interstitial-type O defect near the boundary of a SiO2 layer on Si3N4, depth of 3.0 Å in amorphous SiO2 from interface 1, 2 Si neighbor(s) in charge state 0, 2 Si neighbor(s) in charge state -2 | HSE (remark: one site in one model; the defect moves or rebonds away from this site; not converged with the cell's size; this method missed its lab check) | (0/-2) charge transition level above the VBM of amorphous Si3N4 1.64 eV | CTL (0/-2) depth below the a-Si3N4 CBM 2.80 eV | (0/-2) charge transition level above the VBM of amorphous SiO2 4.03 eV | CTL (0/-2) depth below the a-SiO2 CBM 3.44 eV